Formula, Space group, measured, Functional, Result
hexagonal Rh6SrSiSb3, P-6m2, -, DFT-r2SCAN, "absorption cross section per particle volume (C_abs/V) for a small sphere immersed in water, 400 to 700 nm 14 μm²/μm³; absorption cross section per particle volume (C_abs/V) for a small sphere immersed in water, 700 to 1350 nm 4.8 μm²/μm³"
monoclinic In2CuF8, C2/m, -, DFT-r2SCAN, shear elastic modulus 29.8 GPa; Young's modulus of elasticity 78.8 GPa; Poisson ratio 0.32; volumetric mass density 5.33 g/cc; K 59.0 GPa; universal elastic anisotropy (A_U) 8.0
tetragonal RuCoZrSc, P4mm, -, DFT-r2SCAN, shear elastic modulus 74.6 GPa; Young's modulus of elasticity 190 GPa; Poisson ratio 0.27; volumetric mass density 7.45 g/cc; K 140 GPa; universal elastic anisotropy (A_U) 0.21
tetragonal Ga5Mn2Nb, I4/mmm, -, DFT-r2SCAN, magnetisation μ_0M 0.56 T; spin polarisation at the Fermi level -5 %
monoclinic CrCsO3F, Cc, -, DFT-r2SCAN, electron effective mass m* along a direction tilted 2° from the reciprocal axis a* 11 m_0; effective mass m_n* for electrons 2° away from the c axis 12 m_0; b-axis electron effective mass 26 m_0
monoclinic CrCd2Rb3Cl9, C2/m, -, r2SCAN+U+rVV10, magnetization M 0.27 Bohr magnetons per atom
C11H18EuI2N4O3, P-1, -, DFT-HSE06, theoretical min. direct gap 0.61 eV; theoretical band gap including spin-orbit coupling 0.61 eV
cubic Zn4Ir4Sr3, I-43m, -, DFT-r2SCAN, Fermi-level DOS including spin-orbit effects 0.09 per eV per atom
orthorhombic Bi2BaO6, Fddd, Bi2BaO6 (P-31m): optical gap 1.93 eV (diffuse reflectance), DFT-r2SCAN, theoretical smallest same-k valence-to-conduction gap with SOC 1.64 eV
triclinic C14H10FNOS, P-1, -, r2SCAN+rVV10, hole effective mass along the b axis 6.3 m_0
U3Pd3Sb4, I-43d, -, DFT-r2SCAN, absolute value of the spin moment μ_S at the U site (SOC included) 2.03 μB
triclinic VPb2O2F5, P-1, -, DFT-r2SCAN, "lead 6s occupation number per atom 1.9; lead 6s band centre (filled states only, valence band top at zero) -4.69 eV; lead 6p occupation number per atom 0.7; lead 6p band centre (filled states only, valence band top at zero) -3.62 eV; vanadium 3d occupation number per atom 2.8; vanadium 3d band centre (filled states only, valence band top at zero) -3.59 eV"
tetragonal TiLaRbO4, P4/nmm, -, DFT-r2SCAN, CBM effective mass 0.91 m_0
orthorhombic Cu4SrBa, Immm, -, DFT-r2SCAN, modulus of the strontium nuclear quadrupole coupling e²Qq/h 26.6 MHz; highest Sr NQR frequency 4.43 MHz; electric field gradient V_zz at Cu 4.79 ×10²¹ V/m²; η_Q(Cu) 0.01; modulus of the copper nuclear quadrupole coupling e²Qq/h 25.5 MHz; highest Cu NQR frequency 12.7 MHz
monoclinic NpLiF4, C2/c, -, r2SCAN+U, absolute value of the spin moment μ_S at the Np site (SOC included) 3.38 μB
monoclinic Tl2(C2H2O4)(C2O4), P21/c, -, DFT-r2SCAN, r2SCAN band gap without spin-orbit coupling 3.12 eV